Computed values

monoclinic HfO2 in P21/c, Ta on Hf's site next to interstitial H, charge -1, spin 1/2, about C1 symmetry, nucleus: Ta with 1 H at 1.79 Å and 7 O at 2.07 to 2.31 Å, part of the defect and with the most spin by r2SCAN on HSE06 geometries => net spin within the atom's Voronoi cell 0.670 electrons
4H-carborundum, substitutional Mo impurity at the Si site, 4H polytype, charge 0, spin 1, on the quasi-cubic site of Si, about C3v symmetry, nucleus: Si with 4 C at 1.86 to 1.89 Å, 3.12 Å from the atom with the most spin, mean of 9 alike by HSE06 => net spin within the atom's Voronoi cell 0.018 electrons, s-orbital spin population in the atom's PAW sphere 0.005 electrons, p-projected spin magnetization within the atom's PAW sphere 0.008 electrons
diamond cubic elemental silicon in Fd-3m, complex of substitutional Au and interstitial Na, charge +1, spin 1/2, about Cs symmetry, nucleus: Si with 3 Si at 2.28 to 2.47 Å, 1 Au at 2.49 Å and 1 Na at 2.57 Å, 3.84 Å from the atom with the most spin by r2SCAN on HSE06 geometries (remark: the ground state is unsure) => net spin within the atom's Voronoi cell -0.011 electrons